Calculated properties

At the r2SCAN meta-GGA level, rhombohedral AlBiCdTe in R3m shows an a of 4.544 Å, a c lattice constant of 22.50 Å, a volumetric mass density of 5.891 g/cm^3, a mean NN distance of 2.734 Å and an avg. distance from Al to its 4 NNs of 2.737 Å.